crystal; space group; theory; remark; ΔH_f [eV atom⁻¹]
SrBiFeZrO6; R3; HSE06; not the ground state; -2.4
PtCu; C2/m; PBEsol; -; -0.1